DFT results

According to r2SCAN, PuBa2NaO6 [Fm-3m] has a net magnetic moment of 0.00 μB per atom.

According to r²SCAN+rVV10 shifted to the HSE06 gap, SnSr2Se5 [P2_12_12] has a refractive index at 589 nm (along a) of 3.39, a refractive index at 589 nm (along b) of 3.48 and a refractive index at 589 nm (along c) of 3.32.

According to r²SCAN shifted to the HSE06 gap, Y2Pb2O7 [Fd-3m] has a direct absorption at 589 nm of 0.00 per μm and an efficiency of an ideal solar cell 0.5 μm thick by direct absorption of 2.7 %.

At the r²SCAN+U level, NiMoO4·H2O [C2/c] shows an electrons per atom (filled shells, Ni 3d) of 8.2, a band centre from the valence band top (filled shells, Ni 3d) of -2.46 eV, an electrons per atom (filled shells, Mo 4d) of 3.4, a band centre from the valence band top (filled shells, Mo 4d) of -4.06 eV, an electrons per atom (filled shells, O 2p) of 4.9 and a band centre from the valence band top (filled shells, O 2p) of -2.96 eV.